KCuO (I4/mmm), -1.5% biaxial strain in the (001) plane by DD-r2SCANH → computed min. direct gap 4.013 eV
tetragonal AgGa2Zn5 intermetallic (I4/mmm) by PET-MAD-S 1.6 (machine-learned potential) → E_form 0.03 eV per atom
rhombohedral gadolinium rubidium sulfide GdRbS2 (R-3m) by PBEsol+U+SOC → largest atomic spin magnetic moment 6.828 μB, magnitude of the largest atomic orbital magnetic moment 0.007 μB
monoclinic VNi intermetallic (P21/m), +1.6% uniaxial strain along [010], other dimensions held by LDA → DOS near EF (about ±0.2 eV) 1.264 states/eV per atom, average Fermi velocity 2.458 10⁵ m/s, total energy per atom referenced to zero strain 3.783 meV atom⁻¹, uniaxial stress (tension positive) 6.411 GPa
triclinic Ba4As9P3 (P1) by HSE06 → volume per atom 28.0 Å3/atom
cubic Mg6NPAs2 (Fm-3m) by GAM → volume per atom 18.5 Å3/atom
trigonal HfZr2SiC4 (P3m1), -0.75% biaxial strain in the (11-20) plane by r²SCAN (remark: without LO-TO splitting) → ω_max(Γ) 777 1/cm
HfRuIr6 (P4/mmm) by r²SCAN → theoretical density 20.18 g/cm^3, average nearest-neighbor distance 2.693 angstrom, length of lattice vector a 5.514 angstrom, lattice constant c 3.877 angstrom, average Hf-site bond length (12 nearest neighbors) 2.789 angstrom